Crystal	Symmetry	Functional	Result
Y2Rh2Al3	C2/m	r2SCAN meta-GGA	imaginary part of the dielectric constant due to interband transitions at 0.5 eV 56; imaginary part of the dielectric constant due to interband transitions at 0.75 eV 50; imaginary part of the dielectric constant due to interband transitions at 1 eV 37; imaginary part of the dielectric constant due to interband transitions at 1.25 eV 25; imaginary part of the dielectric constant due to interband transitions at 1.5 eV 18; imaginary part of the dielectric constant due to interband transitions at 2 eV 13
pyrite-type OsS2	Pa-3, No. 205	r2SCAN meta-GGA	average atomic basin volume of osmium from Bader analysis 14.8 Å³; average atomic basin volume of sulfur from Bader analysis 15.0 Å³
orthorhombic FeSeO4	Cmcm, No. 63	r2SCAN+U shifted to the HSE06 gap	refractive index along the a axis at 589 nm 1.92; refractive index along the b axis at 589 nm 1.89; refractive index at 589 nm for light polarized along c 1.92
orthorhombic rubidium uranium chloride Rb2UCl5	Pnma, No. 62	r2SCAN+U	magnetic moment per atom 0.38 Bohr magnetons per atom
orthorhombic molybdenum iron silicide MoFeSi	Pnma, No. 62	r2SCAN meta-GGA	E_f -0.30 eV atom⁻¹
trigonal intermetallic LiYb3Cd2	P-3m1, No. 164	r2SCAN meta-GGA	imaginary part of the dielectric constant due to interband transitions at 3 eV 7.0; imaginary part of the dielectric constant due to interband transitions at 5 eV 4.0
tetragonal intermetallic ScPd6Pb	P4/mmm, No. 123	r2SCAN meta-GGA	ρλ along the worst axis 23.0 ×10⁻¹⁶ Ω m²
tetragonal gallium tin germanide GaSn2Ge	I-42d, No. 122	r2SCAN meta-GGA	DOS at E_F 0.51 per eV per atom
orthorhombic intermetallic La4PtAu3	Pmm2, No. 25	r2SCAN meta-GGA	average volume per atom 27.1 Å3/atom
monoclinic intermetallic Mg2Ag5Zn5	C2/m, No. 12	r2SCAN meta-GGA	unscreened free-electron (Drude) plasma energy 7.29 eV; smallest principal value of unscreened ħω_p 6.71 eV; lowest plasmon energy ħω_pl 9.19 eV; plasmonic quality factor −ε_1/ε_2 at 633 nm 0.98; fraction of incident sunlight absorbed by an opaque specimen 21 %; visible transmittance T_vis at a film thickness of 10 nm 23 %
tetragonal intermetallic Ba2CaGa3Sn4	P-4m2, No. 115	r2SCAN meta-GGA	average atomic basin volume of barium from Bader analysis 29.8 Å³; average atomic basin volume of calcium from Bader analysis 15.4 Å³; average atomic basin volume of gallium from Bader analysis 25.9 Å³; average atomic basin volume of tin from Bader analysis 35.3 Å³
tetragonal lanthanum manganese nickel phosphide LaMnNiP2	I-4m2, No. 119	r2SCAN meta-GGA	EFG V_zz (La) -0.09 ×10²¹ V/m²; La-site field-gradient asymmetry parameter 0.00; magnitude of e²qQ/h at the La site 0.439 MHz; max. NQR freq. (La) 0.094 MHz; EFG V_zz (Mn) 2.50 ×10²¹ V/m²; Mn-site field-gradient asymmetry parameter 0.00
hexagonal Ba3V2Se3S4	P6_3, No. 173	HSE06 hybrid DFT	calculated lowest direct bandgap 1.75 eV
Ca2CuIrO6	P21/c	HSE06 hybrid DFT	calculated band gap E_g 1.24 eV
triclinic Rb2SnTeSe2	P-1, No. 2	r2SCAN+rVV10	energy above hull (E_hull) 5 meV atom⁻¹; cohesive energy per atom 3.16 eV atom⁻¹; density ρ 4.19 g cm⁻³; heat of formation with spin-orbit effects included -0.984 eV atom⁻¹
monoclinic scandium zirconium nitride ScZr3N	P2_1/c, No. 14	r2SCAN meta-GGA	m(Sc) 0.18 Bohr magnetons